First-principles data

| Formula | Space group | Theory | ΔH_mix relative to ZrGeO4 (I41/a) and ZrSiO4 (I41/a) [meV atom⁻¹] |
|---|---|---|---|
| ordered ZrSi0.5Ge0.5O4 | I-4 | PET-OMat-S (machine-learned potential) | 4.909 |